RPBE predicts that diffusion of F along the Rh(111)–β-Si3N4(0001) coincidence boundary (surface cell ratio 25:3, misorientation 30°, ε1 = 2% and ε2 = 2% in Si3N4) (remark: the same calculation in r2SCAN missed its lab check; an idealized interface) has a migration energy of the substitutional fluorine–rhodium vacancy complex along [-101] of 2.54 eV and a migration energy of the substitutional fluorine–rhodium vacancy complex along [1-21] of 2.54 eV. RPBE gives fluorine interfacial diffusion at the coincidence-lattice interface of Rh(111) against N-terminated WC-type TaN(0001) (surface cell ratio 16:13, misorientation 13.9°, ε1 = 1.5% and ε2 = 1.5% in TaN) (remark: the same calculation in r2SCAN missed its lab check; an idealized interface) a migration energy of the substitutional fluorine–rhodium vacancy complex along [-101] of 1.70 eV and a migration energy of the substitutional fluorine–rhodium vacancy complex along [1-21] of 1.70 eV.